DFT results

Antisite disorder in VSi2 (space group P6222) (long-range order parameter 0.76, where 1 is ordered and 0 random, begun with parallel moments) was studied in PBEsol, where its DOS at E_F equals 0.50 states/(eV atom) and its E − E_perfect per atom equals 0.213 eV atom⁻¹.

Within PBEsol + non-self-consistent spin-orbit coupling on rescaled r²SCAN geometries, a free-standing 1.7 nm thick (110) film of AuAl2 (space group Fm-3m) (8 atomic layers) is found to have a DOS at E_F of 0.356 states/(eV atom).